According to PBE, a neutral Pt-on-As antisite in Pt$_5$InAs (No. 123) (28 atoms per supercell) has an average outward breathing displacement of the defect's nearest neighbours of 0.076 Å and a maximum atomic displacement in the host lattice of 0.088 Å.